DFT results

## C<sub>10</sub>H<sub>18</sub> (space group No. 14)
r²SCAN+rVV10 results
electron effective mass for density of states calculations: 3.5 m_e
effective density of states for electrons at room temperature: 1.7e+20 cm⁻³
energy difference between the first and second conduction bands: 0.00 eV
m<sub>h</sub>: 3.5 m_e
valence band DOS mass: 8.1 m_e
effective density of states in the valence band at room temperature: 5.7e+20 cm⁻³